DFT results

formula	system	method	remark	transition level above valence band of 4H-SiC (0/-1) [eV]	transition level below conduction band of 4H-SiC (0/-1) [eV]	transition level above valence band of amorphous SiO2 (0/-1) [eV]	transition level below conduction band of amorphous SiO2 (0/-1) [eV]	transition level above valence band of 4H-SiC (-1/-2) [eV]	transition level below conduction band of 4H-SiC (-1/-2) [eV]
interstitial O near the interface of SiO2 on the polar faces of 4H-SiC	0.6 Å into the amorphous SiO2 from interface 2, the C face, (000-1), of 4H-SiC against SiO2, bonded to 1 C + 2 Si at charge +2, bonded to 2 Si at charge -2	HSE06	one site in one model; a metastable level; this method missed its lab check	3.13	0.01	5.45	2.02	2.71	0.43